First-principles data

Formula  Space group  Method  Remark  Excess enthalpy over a mechanical mixture of Cm Ge3SSeTe and Cm Sn3SSeTe [meV atom⁻¹]
Sn5GeS2Se2Te2  Cm, no. 8  optB88-vdW  doubtful: the cell and its end members may not have kept one structure  11.76
Sn3Ge3S2Se2Te2  Cm, no. 8  MACE-MPA-0 (machine-learned potential)  doubtful: the cell and its end members may not have kept one structure  9.998